Computed values

a single Al adatom on Ni(111) under 1.5% of biaxial compression was studied in RPBE, where its distance to the nearest Ni atom (at its lowest site) equals 2.37 Å, its height above the clean surface's outermost atom (at its lowest site) equals 1.87 Å, its Bader charge (at its lowest site) equals 0.98 e, its magnitude of its Hirshfeld spin moment (at its lowest site) equals 0.10 μB and its energy in the hcp hollow less that in the fcc hollow equals -0.007 eV.
Within r2SCAN+rVV10, a single Fe adatom on bare NiAl(110) is found to have a distance to the nearest Ni atom (at its lowest site) of 2.30 Å, a height above the clean surface's outermost atom (at its lowest site) of 1.54 Å, a Bader charge (at its lowest site) of -0.09 e and a magnitude of its Hirshfeld spin moment (at its lowest site) of 3.23 μB.